Simulation summary

P21/c-phase ZrO2 with 12.5% of the cation sites taken by Gd and 6.25% of the anion sites taken by F, fully relaxed, single Zr28Gd4O60F4 SQS / r²SCAN (remark: not checked against measurements) / ⟨ε∞⟩ 4.62
wurtzite GaN with Sc on 16.7% of the cation sites, (0001) film at 0% biaxial strain, one quasi-random Ga40Sc8N48 cell, uniform polarization reversal through the layered hexagonal structure / GGA-PBEsol / spontaneous polarization Ps (half the switched charge along c) 126.1 μC/cm2
the gas-phase dissociative electron attachment e⁻ + TaF2(OH) → TaF2⁻ + OH / B2GP-PLYP-D3(BJ)//ωB97X-D3(BJ) (remark: not checked against measurements; a ground state's spin is unsure) / 0 K thermochemical threshold energy 4.25 eV
densified non-crystalline SiO2, reaction Si-O + H2O → Si-OH + H-O of one molecule with one Si-O bond, before the molecule arrives, at one 1.65 Å bond selected for its low-energy transition state, attacked Si coordinated to 4 O, leaving O to 2 Si at 123° to that bond / r2SCAN+rVV10 (remark: the glass is a bond-switching model) / QTAIM charge of the attacked Si center 3.26 e / net Bader charge on the departing O -1.62 e
H adatom on the Rh(111) surface with an initial Si areal density of 15.9 nm⁻², 1.57 nm² of surface per periodic cell / rev-vdW-DF2 / adsorbate net charge from Bader charge analysis -0.59 e / Δφ on adsorption -0.06 eV / highest harmonic wavenumber of the adsorbate 2088 1/cm
gas-phase reaction HfCpCl3 + cyclo[OSiH2OSiH2OSiH2] → Hf(OSiH2OSiH2OSiH2(cyclo[CHCHCHCHCH]))Cl3, second reactant: a molecular model of a siloxane ring of three Si; surface modeled: silica / transition-state theory with Eckart tunneling on PBE0-D3(BJ)//ωB97X-D3(BJ) (remark: not checked against measurements) / log10 of the bimolecular rate constant in cm³/(molecule·s) at 100 °C (high-pressure limit) -40.9 / log10 of the bimolecular rate constant in cm³/(molecule·s) at 200 °C (high-pressure limit) -35.7 / log10 of the bimolecular rate constant in cm³/(molecule·s) at 300 °C (high-pressure limit) -32.2 / log10 of the bimolecular rate constant in cm³/(molecule·s) at 400 °C (high-pressure limit) -29.7
SiH3 on am-Al2O3 with a surface OH concentration of 7.2×10¹⁴ cm⁻², intact molecule, surface coverage 0.90 nm^-2 / ωB97M-V//r2SCAN+rVV10 (remark: not checked against measurements; one small patch, and a learned potential made the glass; the surface is metastable, as it has a lower form) / E_ads (negative for stable adsorption) -0.26 eV
reaction 3 MoH2Cp2(g) + SiH3CH3(g) → Mo3Si(s) + 31/5 CpH(g) + 12/5 H2(g) / optB88-vdW//rev-vdW-DF2 (remark: this method missed its lab check, putting depositions too far uphill) / ΔE_elec of reaction 0.26 eV / Gibbs reaction energy at 200 °C, all gases at 1 bar each -3.07 eV / Gibbs reaction energy at 300 °C, all gases at 1 bar each -3.76 eV / Gibbs reaction energy at 400 °C, all gases at 1 bar each -4.44 eV
atomic O on the Si-terminated C54-TiSi2(111) surface, axes a < b < c, 1.5 O atoms/nm², most stable site / rev-vdW-DF2 (remark: the clean surface is partly reconstructed) / height of O relative to the top atomic plane of the clean surface 0.82 angstrom / O–Si nearest-neighbour distance 1.64 angstrom / O–Ti nearest-neighbour distance 1.92 angstrom / atoms-in-molecules (AIM) charge of oxygen -1.37 e
platinum atom replacing sulfur in a free-standing 1T-PtS2 monolayer / dielectric-dependent range-separated hybrid r2SCAN (remark: such values missed their lab check) / (1+/0) donor level above the valence band 0.11 eV / (1+/0) donor level below the conduction band 3.05 eV / (+1/0) transition level referenced to vacuum -7.16 eV
α-AlF3(01-12) carrying one AlF3 adspecies, reaction Al* + 3 F* + 3 H2(g) → AlH3(g) + 3 HF(g) at the added Al atom (originally bonded to 5 F), simulation cell with a 1.92 nm² cross-section parallel to the surface / RPBE//r2SCAN+rVV10 (remark: r2SCAN+rVV10 missed its lab check on which materials etch) / overall reaction energy per removed atom 6.61 eV
amorphous Ga-Zn-O with Ga:Zn = 1:1, O atom (of a hydroxyl; neighbours Ga at 1.85 Å (which has 4 O), Ga at 1.88 Å (4 O); H at 1.028 Å; 1.03 Å from the defect) at interstitial H (charge +1; as a hydroxyl; nearest metals Ga at 2.4 Å, Ga at 2.5 Å, Ga at 2.5 Å, Zn at 2.6 Å and Zn at 2.7 Å) / HSE06 on r2SCAN geometries (remark: such values missed their lab check; a learned potential made the glass) / nuclear quadrupole coupling constant C_Q of ¹⁷O 6.65 MHz / η (EFG) 0.23
MeCHO adsorbed on bare θ-TaN(0001), ending in Ta, coverage 1.12 per nm², intact / vdW-DF2 (remark: the same calculation in r2SCAN+rVV10 missed its lab check; the surface is metastable, as it has a lower form) / E_ads (negative for stable adsorption) -2.28 eV
gas-phase dissociation CoCl2(py) → CoCl2 + pyridine, py: pyridine / ωB97M-V//ωB97X-D3(BJ) (remark: not checked against measurements) / D_0 1.29 eV
clean Al(100) surface after uptake of 6.3 O atoms/nm², removal of one surface atom as Al(g), simulation cell with a 1.27 nm² cross-section parallel to the surface / rev-vdW-DF2//r2SCAN+rVV10 (remark: not checked against measurements; a rebuilt layer, which a real surface needn't reach; an upper bound) / energy of removal at the most favourable site found, using surface ligands where any are needed 3.82 eV
the reaction Al(N(CH3)2)3Cl* → Al(N(CH3)2)2Cl* + N(CH3)2* on Al/Co-terminated CoAl(110) / harmonic transition-state theory on optB88-vdW//rev-vdW-DF2 (remark: the same calculation in rev-vdW-DF2 missed its lab check on barriers; the program warned about an electronic state) / base-10 logarithm of the forward reaction rate constant in s⁻¹ at 200 °C 7.1 / base-10 logarithm of the forward reaction rate constant in s⁻¹ at 300 °C 8.0 / base-10 logarithm of the forward reaction rate constant in s⁻¹ at 400 °C 8.6 / log10 of the site-normalized backward rate constant in s⁻¹ at unit coverages, 300 °C 0.9
Ru in P63/mmc, isolated 0.47 nm thick (10-10) slab, 4-atomic-layer slab, Ru termination on both sides, each cut 0.78 Å above the adjacent layer, 300 K, current ∥ [0001] / PBEsol on rescaled r2SCAN geometries (remark: not checked against measurements) / ballistic Landauer conductance per width 11.7 G₀/nm / ballistic Landauer conductance per cross-sectional area G/A 1.95 ×10¹⁵ S/m² / bulk-normalized ballistic conductance per area 1.15 / conductivity ratio σ/σ_bulk assuming equal, constant relaxation times 0.750
the reaction BH2* → BH* + H* on Co(0001) / harmonic transition-state theory on r2SCAN+rVV10//rev-vdW-DF2 (remark: the same calculation in rev-vdW-DF2 missed its lab check on barriers) / base-10 logarithm of the forward reaction rate constant in s⁻¹ at 200 °C 11.7 / base-10 logarithm of the forward reaction rate constant in s⁻¹ at 300 °C 12.0 / base-10 logarithm of the forward reaction rate constant in s⁻¹ at 400 °C 12.3 / log10 of the site-normalized backward rate constant in s⁻¹ at unit coverages, 300 °C 11.8
tetragonal ZrO2 in P42/nmc with Gd at 6.25% and Ti at 3.12% of the cation sites and O vacancies at 1.56% of the O sites for charge neutrality, fully relaxed, single Zr29Gd2TiO63 SQS / r2SCAN+rVV10 / Q_Bader(Gd), mean 2.23 e / Q_Bader(Zr), mean 2.69 e / Q_Bader(Ti), mean 2.32 e / Q_Bader(O), mean -1.35 e
Cu2O(100) with 5.6 bridging OH per nm² (a model of copper's native oxide), HfCl4 adsorbed on a full inhibitor layer of ethanol (bound by EtOH + OH* → C2H5O* + H2O; 5.6 per nm²), less one molecule per cell,, 1.43 nm² cell / r2SCAN+rVV10 / nearest-neighbour distance from the molecule's Cl to surface H 2.51 angstrom / nearest-neighbour distance from the molecule's Hf to surface O 2.16 angstrom / elevation of the precursor's Hf above the highest non-hydrogen atom of the undisturbed layer 0.3 angstrom / Q_Bader(adsorbate) -0.09 e
Cr-doped monoclinic HfO2 (P21/c) with Cr on 12.5% of cation sites and charge-compensating vacancies on 3.12% of O sites, fully relaxed, single Hf28Cr4O62 SQS / GGA-PBEsol (remark: not checked against measurements; the gap is narrow, which makes responses unsure) / ⟨ε∞⟩ 5.19
aqueous oxidation of the Si-Si bond of Si(OH)-Si at a corner of a ten-atom cage cut from silicon and capped with H, as on a (111) face (a cluster model of silicon) by H2O2, stepwise oxidation mechanism, 3 additional explicit waters, etchant concentration 1 mol/L / LC-ωPBE-D3(BJ)/SMD//B3LYP-D4 (remark: this method missed its lab check) / Gibbs free energy of the reactant complex relative to the separated reactants at 25 °C 15.8 kJ mol⁻¹ / G_rel of the 1st intermediate (adduct, T = 25 °C, referenced to separated reactants) 89.8 kJ mol⁻¹ / ΔG of TS2 vs. separated reactants (H transfer, 25 °C) 100.0 kJ mol⁻¹ / second-intermediate free energy referenced to the free reactants (adduct, 25 °C) 84.5 kJ mol⁻¹ / Gibbs energy of the third transition state relative to the separated reactants (Si-O forms, Si-Si breaks, O-O breaks and 2 H transfers, 25 °C) 111.9 kJ/mol / Gibbs free energy change from the separated reactants to the product complex at 25 °C -474.3 kJ mol⁻¹
CH3C(CH3)NH adsorbed on N/Ti-terminated TiN(100) / r2SCAN+rVV10//rev-vdW-DF2 (remark: the same calculation in rev-vdW-DF2 missed its lab check) / adsorption energy (negative values indicate binding) -1.15 eV / ΔE_form with CH4, NH3 and H2 gases as the energy reference 2.37 eV
third transition state in the aqueous cleavage of the Ge-Si bond of Ge(SiH3)(OH)2-SiH3 (a cluster model of SiGe) by F⁻, no further explicit waters, etchant at 1 mol/L, associative path; at this point: H transfer / ωB97M-V/SMD//B3LYP-D4 / IAO-derived charge of the germanium center 1.35 e / charge of the departing Si atom in the intrinsic atomic orbital basis -0.01 e
reaction dmap* → CH3CHCH2N(CH3)CH3* + O* on Al-terminated θ-CuAl2(001), dmap: 1-dimethylamino-2-propoxide / harmonic transition-state theory on optB88-vdW//rev-vdW-DF2 (remark: the same calculation in rev-vdW-DF2 missed its lab check on barriers; a structure isn't fully relaxed) / base-10 logarithm of the forward reaction rate constant in s⁻¹ at 200 °C 4.5 / base-10 logarithm of the forward reaction rate constant in s⁻¹ at 300 °C 6.2 / base-10 logarithm of the forward reaction rate constant in s⁻¹ at 400 °C 7.3 / log10 of the site-normalized backward rate constant in s⁻¹ at unit coverages, 300 °C -6.7
third transition state in the aqueous cleavage of the Si-Si bond of Si(SiH3)2(OH)-SiH3 (a cluster model of silicon) by F⁻ with NH4⁺, 3 further explicit waters, etchant at 1 mol/L, its parts already together, associative path; at this point: H transfer / ωB97M-V/SMD//B3LYP-D4 / IAO-derived charge of the silicon center 1.08 e / charge of the departing Si atom in the intrinsic atomic orbital basis -0.06 e
InGaZnO4 quenched into the amorphous state at 3 K ps⁻¹, O atom (bonded to 1 In, 1 Ga and 1 Zn; to 2 In, 1 Ga and 1 Zn without the defect; 3.58 Å from the defect) at interstitial H (charge -1; as a hydroxyl; nearest metals Ga at 2.4 Å, In at 2.6 Å, Ga at 2.7 Å, Ga at 2.9 Å and Zn at 3.1 Å) / r²SCAN (remark: such values missed their lab check; a learned potential made the glass; metals trap two of the electrons, and in HSE06 such forms are almost never as stable as charge +1) / nuclear quadrupole coupling constant C_Q of ¹⁷O 5.09 MHz / η (EFG) 0.09
wurtzite GaN in which Zn replaces 12.5% of the cations and 4.17% of the N sites are left vacant for charge compensation, fully relaxed, single Ga42Zn6N46 SQS / r²SCAN (remark: not checked against measurements) / electromechanical coupling coefficient k_t² 1.6 %
an N vacancy near the interface of SiO2 on Si3N4, 5.0 Å into the amorphous Si3N4 from interface 2, at a site bonded to 3 Si / HSE06 (remark: one site in one model; the glass itself may hold the carrier; not converged with the cell's size; this method missed its lab check) / vertical transition level relative to the a-Si3N4 valence band maximum, q = -1 → -2 5.00 eV / E_relax after vertical transition (-1 → -2) 0.78 eV / vertical transition level relative to the a-Si3N4 valence band maximum, q = -2 → -1 3.29 eV / E_relax after vertical transition (-2 → -1) 0.94 eV / configuration-coordinate difference ΔQ between the -1 and -2 charge states 3.4 amu^½ Å
Ti in place of one Mo atom 3.1 Å below the Si-terminated tetragonal MoSi2(112) surface / BEEF-vdW on rescaled rev-vdW-DF2 geometries (remark: the same calculation in rev-vdW-DF2 missed its lab check on pure metals) / substitutional formation energy E_form (Ti supplied by solid titanium, Mo removed to solid molybdenum) 0.38 eV / solute segregation energy (zero at the corresponding site 5.0 Å deep, negative where this site is more stable) -0.08 eV
Au, point defect Co_Au / r²SCAN (remark: the same calculation in PBEsol missed its lab check) / V_rel -4.3 Å^3 / dE_f/dε for biaxial strain in the (111) plane, tension positive 22 meV/% / ∂E_form/∂ε for [100] uniaxial loading with free lateral relaxation, tensile strain positive 3 meV/%
AlN (wurtzite), La content 16.7% of all cation sites, adjacent basal planes filled in turn by La, relaxed lattice, Al40La8N48 simulation cell, single ferroelectric domain / r²SCAN (remark: the same calculation in r2SCAN+rVV10 missed its lab check; uncertain, as one strain is very soft) / piezo coefficient d33 6.4 pm/V / piezo coefficient d31 -2.8 pm/V / piezo coefficient d15 -37.0 pm/V